Simulation summary

Compound, Symmetry, System, Theory, Result
monoclinic V₃Te₄, C2/m, -, LDA, magnetic moment per atom 0.29 Bohr magnetons per atom
WTe₂, -, "two-dimensional structure, uniaxially strained in-plane by -0.8%, normal to a shortest lattice vector", r²SCAN, CBM depth below vacuum 3.41 eV